Computed values

- wurtzite BeO (P63mc, no. 186), B–B defect pair (B_Be–B_Be), charge 0, atom: B with 3 O at 1.51 to 1.69 Å and 1 B at 1.73 Å, part of the defect: PBEsol ΔSCF on r2SCAN geometries (remark: such values missed their lab check, which had only other elements) B 1s core-level binding energy shift relative to substitutional B on the Be site in charge state +1 -2.71 eV
- cubic diamond (C), B–S defect pair (B_C–S_C), charge +1, atom: B with 3 C at 1.56 Å and 1 S at 1.72 Å, part of the defect: r2SCAN ΔSCF (remark: such values missed their lab check, which had only other elements; one k-point can split like atoms by about 0.3 eV) B 1s core-level binding energy shift relative to substitutional B on the C site in charge state -1 3.09 eV, B 1s initial-state CLS vs. B_C (q = -1) 3.14 eV, final-state relaxation contribution to the B 1s BE shift (reference: B on the C sublattice at charge -1) -0.05 eV
- h-BN (P63/mmc, no. 194), B–B defect pair (B_N–B_N), at the measured lattice, charge 0, atom: B with 4 B at 1.53 to 1.75 Å, part of the defect: HSE06 ΔSCF on r2SCAN geometries (remark: such values missed their lab check, which had only other elements) B 1s core-level shift relative to the perfect crystal -3.25 eV
- adsorbate-free Al(111), B atom (in B2H5; bonded to 3 H and B, and to Al of the surface) of the adsorbed product of the step B2H6 → H* + B2H5* (B2H6 dissociates at its B-H bond), coverage 0.91 per nm²: PBEsol ΔSCF on r2SCAN+rVV10 geometries (remark: not checked against measurements; the product may have lower forms) work-function-corrected B 1s BE shift (adsorbate-free surface Φ added) relative to B bonded to 4 H and B in gas-phase B2H6 -3.51 eV
- HfO2(001) (monoclinic, fluorinated, bridging F: 7.6 nm⁻²), B atom (in B2H6; bonded to 3 H, and to O of the surface) of reacted B2H6 (rearranged), coverage 0.95 per nm²: r2SCAN ΔSCF on r2SCAN+rVV10 geometries (remark: not checked against measurements; one of several forms of this termination; the surface is metastable, as it has a lower form; other products may be lower) ΔEB(B 1s) relative to B coordinated by 4 H and one B in B2H6 gas -1.46 eV, initial-state B 1s binding energy shift with respect to B bound to 4 H and another B in gaseous B2H6 0.14 eV, ΔBE_final-state(B 1s) vs. B bonded to 4 H and B in B2H6(g) -1.60 eV